Within r2SCAN, tetragonal Sc2ZrTiO (P4/mmm, No. 123) is found to have a reflectance at 450 nm of 49 %, a reflectance at 550 nm of 52 %, a reflectance at 633 nm of 54 % and a reflectance at 650 nm of 54 %.